First-principles data

| Crystal | Symmetry | System | Functional | Remark | Result |
|---|---|---|---|---|---|
| loss of one O atom from adsorbed CO$_{2}$ to the Rh(211) surface, leaving CO* and O* | - | - | rev-vdW-DF2 | - | d$_{TS}$(C-O), breaking bond 1.89 Å; magnitude of the TS imaginary frequency with the slab atoms held fixed 419 cm-1; q$_{ads}$(TS), net Bader charge -0.98 e; ZPVE correction to the forward barrier height -0.05 eV |
| one hydrogen atom introduced into the amorphous WSi$_{2}$ structure | - | in one cell, at the most stable site, with nearby atoms W 1.84, W 1.92, Si 2.27 Å away, without zero-point energy | PBEsol on rescaled r2SCAN geometries | not checked against measurements; a cell of the glass isn't fully settled; a learned potential made the glass | solution energy E$_{sol}$ at the lowest-energy site (per atom, referenced to H$_{2}$ gas) -0.09 eV |
| a-Al$_{2}$O$_{3}$ (7.2 OH/nm²) | - | reaction [C4H7O2]* + MoCl5 → Cl* + [C4H7O2]MoCl4* at a full inhibitor layer of butanoic acid (bound by nPrCOOH + OH* → C4H7O2* + H2O; 4.5 per nm²), 1.11 nm² slab cell, gas phase at 10 Pa | transition-state theory on optB88-vdW//r2SCAN+rVV10 | not checked against measurements; from a constrained structure, not a true saddle; in the adsorbed product the ligand only bridges to the surface; one patch of a glass that a learned potential made; the constraint may raise the top; the product can fall back, so it assumes a further step that takes 1 s; the slab has a lower form; with estimated vibrations | log10 of the net rate per site in s⁻¹ at 250 °C, ignoring competing reactions -8.2; log10 of the net rate per site in s⁻¹ at 400 °C, ignoring competing reactions -9.9; log10 of the net rate per site in s⁻¹ at 550 °C, ignoring competing reactions -10.9 |
| reaction Al(CH3CH(CH2)CH3)2* + Co(tmeda)Cl2* → Al(CH3CH(CH2)CH3)2Cl* + Co(tmeda)Cl* on Al/Co-terminated CoAl(110) | - | tmeda: tetramethylethylenediamine | RPBE//rev-vdW-DF2 | this method puts whole depositions too far uphill; may include the slab's own magnetism | reaction energy relative to isolated adsorbed species, without coadsorbate interactions -0.70 eV |
| Ge dangling bond (backed by two Ge and one O) with P in place of the Ge near the interface of HfO2 on Ge(001) | - | distance from interface 2 0.3 Å, within Ge, underside (001) face adjoining HfO$_{2}$ | TASK | one site in one model; includes a wider rearrangement of the stack; the same calculation in HSE06 missed its lab check | defect level (0/-2) above E$_{V}$ of germanium 0.52 eV |
| pair of neutral O and Ni atoms in vacuum | - | lowest electronic state found, relative to the separated-atom limit | scalar-relativistic LDA | not checked against measurements | interaction potential at an internuclear distance of 0.125 Å 10755.3 eV; interaction potential at an internuclear distance of 0.15 Å 7763.0 eV; interaction potential at an internuclear distance of 0.2 Å 4391.7 eV; interaction potential at an internuclear distance of 0.25 Å 2716.8 eV; interaction potential at an internuclear distance of 0.3 Å 1806.8 eV; interaction potential at an internuclear distance of 0.35 Å 1258.7 eV |
| amorphous multicomponent oxide with In, Ga and Zn cations in a mole ratio of 2:1:2 | - | nearest metal to an H on metal at an O vacancy holding one H (charge +1) | HSE06 on r2SCAN geometries | such values missed their lab check; a learned potential made the glass | mean abs(C_Q) of ⁷¹Ga for 6 sites with Ga as that atom 16.6 MHz; minimum absolute ⁷¹Ga quadrupolar coupling constant C_Q among 6 sites where that atom is Ga 7.5 MHz; largest absolute ⁷¹Ga NQCC (C_Q) across 6 sites where that atom is Ga 26.6 MHz; 1σ dispersion of the absolute quadrupole coupling constant C_Q of gallium-71 over 6 sites occupied by gallium 6.6 MHz |
| wurtzite-structure AlN with 4.17% of its cation sites occupied by Cr | - | zero stress, one Al$_{46}$Cr$_{2}$N$_{48}$ SQS supercell, coherent switching path through the planar layered-hexagonal structure | r2SCAN+rVV10 | this method missed its lab check; real films switch at far lower fields | intrinsic coercive field from the maximum slope of the switching path, forward 27.8 MV/cm; intrinsic switching field from the maximum slope of the energy path, backward 27.6 MV/cm |
| an isolated pair of neutral Ga and Pt atoms | - | lowest electronic state found, relative to the separate atoms | scalar-relativistic LDA | not checked against measurements | interaction potential at an internuclear distance of 0.8 Å 483.2 eV; interaction potential at an internuclear distance of 0.9 Å 293.2 eV |
| O interstitial in amorphous In-Zn-O (In:Zn = 2:1) | - | at a site where it rests at charge 0 as a peroxide ion, with O bonded to In at 2.21 Å, In at 2.27 Å, In at 2.27 Å, and O bonded to In at 2.09 Å, In at 2.36 Å, In at 2.64 Å | HSE06 (relaxed in HSE06) | a learned potential made the glass; not checked against measurements, and a related check on crystals missed; one site in one model | effective U parameter (correlation energy) -0.75 eV |
| conversion of surface-bound cyclo[CCHCH(O)CH$_{2}$CH$_{2}$CH] to cyclo[CCCH$_{2}$CH$_{2}$CH(O)CH] by O adatoms, with OH* as co-product, on W(110) | - | - | rev-vdW-DF2 | not checked against measurements | reaction energy relative to isolated adsorbed species, without coadsorbate interactions 0.37 eV |
| solid Sr(C5Me5)2(thf)2 | - | crystal of discrete molecules packed in C2/c, 4 f.u. in the primitive cell | rev-vdW-DF2 | - | average Sr-O bond distance 2.595 Å; average Sr-C bond distance 2.862 Å; closest approach of carbon and hydrogen atoms in different molecules 2.38 Å; smallest intermolecular H–H separation 2.17 Å; smallest intermolecular C–C separation 3.37 Å |
| Pd_3 on clean AlN(10$\bar{1}$0) | - | lowest total energy among the structures sampled, no cluster-surface reaction | rev-vdW-DF2 | the same calculation in r2SCAN+rVV10 missed its lab check | energy gain per atom on clustering of isolated adatoms (positive if clustering is favourable) 0.22 eV; dissociation energy for loss of one atom as an isolated adatom 0.31 eV; E$_{form}$ per atom (vs. bulk metal) 0.97 eV; E$_{bind}$ per atom, free-atom reference (positive = stable) 3.05 eV |
| methylated amorphous SiO2 (a model of SiOCH), with 2.8 Si-CH3 and 1.4 OH per nm² | - | pentakis(dimethylamido)tantalum adsorbed, 1.45 nm² cell | HSE06-D3(BJ)//r2SCAN+rVV10 | not checked against measurements; one patch of a glass that a learned potential made; the slab may have a lower form | molecular adsorption energy, E(surface + molecule) − E(surface) − E(molecule) -1.04 eV |
| β-Ga2O3 | C2/m | Si on Ga's site, charge +1, at a 4-fold site of Ga, Cs symmetry, local vibrational mode: the highest of 4, mainly a stretch of O-Si | DFT (r2SCAN) | its lab check passed, but had no case like this | harmonic wavenumber 891 cm-1; wavenumber ν̃ in the harmonic approximation (Si-30 replacing Si-28 on the defect's Si site) 881 cm-1; harmonic wavenumber after ¹⁶O → ¹⁸O isotopic substitution of one oxygen atom 1.65 Å from the defect's silicon 873 cm-1 |
| NiSi | Pnma | structure type MnP, lattice parameters b < a < c, [100] tensile test under uniaxial stress conditions | DFT-PBEsol | not well converged with the k-mesh, so an early peak may not be real | true tensile stress at 15% strain 10.8 GPa; true tensile stress at 17.5% strain 13.6 GPa; true tensile stress at 20% strain 16.1 GPa; true tensile stress at 22.5% strain 18.2 GPa; true tensile stress at 25% strain 19.3 GPa; true tensile stress at 26.2% strain 18.9 GPa |
| GaN(0001), with three Cl for every four top Ga atoms | - | etch step *GaCl2 + *N + HF(g) + H2O(g) → *GaCl2-F + *N-H + H2O(g) (HF splitting its H-F bond over GaCl2 and N, with H2O as the proton's relay), periodic surface cell, 1.05 nm² in area | r2SCAN+rVV10 | not checked against measurements; other bonds change too; the polar slab has an unscreened field; the product isn't quite the equation's | ΔE (separated reactants → separated products) 0.31 eV; reaction energy with products still adsorbed, relative to the separated reactants -0.67 eV; energy change on desorption of the gaseous product 0.98 eV |
| missing O atom with F added, near the boundary of amorphous Al$_{2}$O$_{3}$ on amorphous In$_{3}$GaZn$_{2}$O$_{8}$ | - | 0.6 Å deep in a-In$_{3}$GaZn$_{2}$O$_{8}$, measured from interface 2 | HISS | one site in one model; shallow levels aren't counted | stable charge state across the a-In$_{3}$GaZn$_{2}$O$_{8}$ band gap 1 e |
| silicon (100) surface in the 2×1 reconstruction with one chlorine atom bonded to each dimer atom | - | C atom (in CH3; bonded to 3 H, and to Si of the surface) of reacted GaMe3 (split into C2H6ClGa (with Cl from the slab, with no bond to the surface) and CH3 (on Si)), 0.85 nm⁻² coverage | r2SCAN+rVV10 | other products may be lower | d_C-H 1.09 Å; bond length between adsorbate C and surface Si 1.88 Å; vertical distance above the highest heavy atom of the adsorbate-free surface -0.1 Å |
| Pb | Fm-3m | slip by 1/2[1-10] on (110) | DFT (r2SCAN) | - | modulus of the Burgers vector for this slip 3.532 Å |
| reaction Ru(Me-amd)* + H* → Ru* + HMe-amd* on Ru/Si-terminated CsCl-type RuSi(110) | - | HMe-amd: N,N'-dimethylacetamidine, Me-amd: N,N'-dimethylacetamidinate | RPBE//rev-vdW-DF2 | this method puts whole depositions too far uphill | reaction energy relative to isolated adsorbed species, without coadsorbate interactions 0.48 eV |
| Cu at the Al(111)/TiN(111) coincidence interface with Ti-terminated TiN | - | on the most strongly compressed Al site, 0.90 nm²/solute, 13:12 matched surface cells, rotated 16.1°, TiN strained by -1.7%/-1.7% | DFT (r2SCAN) | not checked against measurements; an idealized interface, with no sites tried inside the TiN | segregation energy relative to a substitutional site in bulk Al (negative = favorable segregation) 0.06 eV |
| HF$_{2}$⁻ attack on the germanium model cluster Ge(GeH$_{3}$)$_{2}$(OH)-H in water with cleavage of the Ge–H bond | - | 3 added explicit waters, c(etchant) = 1 mol/L, along the associative path | ωB97M-V/SMD//B3LYP-D4 | this method missed its lab check | electronic energy of the pre-reaction complex with respect to the separated reactants -40.7 kJ mol⁻¹; electronic energy of the adduct intermediate relative to the separated reactants -20.7 kJ mol⁻¹; electronic energy change from the separated reactants to the second transition state, in which the Ge–H bond is cleaved and H is transferred 57.6 kJ mol⁻¹; E$_{el}$(product complex) − E$_{el}$(separated reactants) -38.5 kJ mol⁻¹ |
| outward carbon transport at the (100)-oriented palladium surface | - | C coverage 1.6 nm⁻², lowest-energy subsurface site (depth ≤ 2.15 Å) → lowest-energy adsorption site | r2SCAN+rVV10 + harmonic transition-state theory on rescaled rev-vdW-DF2 geometries and vibrations | - | common logarithm of the first-order rate constant (s⁻¹) at 200 °C 3.9; common logarithm of the first-order rate constant (s⁻¹) at 300 °C 5.5; common logarithm of the first-order rate constant (s⁻¹) at 400 °C 6.6 |